First-principles data

Formula, Space group, Theory, Remark, Result
orthorhombic CoFeMn(110) slab, "Cmcm, No. 63", DFT-r2SCAN, -, work function 4.01 eV
tetragonal Ti2FeCoLa4Ge2N6, "P-4m2, No. 115", DFT-r2SCAN, -, volume 15.9 A^3/atom
half-Heusler YNiBi, F-43m, DFT-r2SCAN, -, shear modulus μ 55 GPa; Young's modulus E 136 GPa
orthorhombic Ti4Mn3Li8O15, "Cmc2_1, No. 36", r2SCAN+U, -, maximum local moment m_max 3.83 Bohr magnetons; magnetic polarization J 0.00 T; magnetic energy difference ΔE = E_other − EFM (lowest-energy other order) -253 meV per magnetic atom
Y4MnFe3O12, P21/c, a test of r2SCAN's magnetic order (no splitting calculated), not an altermagnet, mean AM spin splitting at the HSE06 level 0.000 eV
tetragonal Ta2CoO7(102) slab, "I-4m2, No. 119", DFT-r2SCAN, -, E_surf 0.97 J/m^2
orthorhombic arsenic pentasulfide, "Fdd2, No. 43", diffusion Monte Carlo on cohesion (with LDA's fixed nodes), -, cohesive energy E_coh from diffusion quantum Monte Carlo 3.00 eV per atom
hexagonal Mn3TiZrSi(20-23) slab, "P6_3mc, No. 186", DFT-r2SCAN, -, E_surf 2.13 J/m^2